Calculated properties

GeO$_{6}$Si$_{2}$ (Ima2)
functional: MS2
remark: doubtful: it includes the strain energy of another functional's geometry
enthalpy of mixing ΔH$_{mix}$ from the Ibam end members SiO$_{2}$ and GeO$_{2}$: 5.387 meV atom⁻¹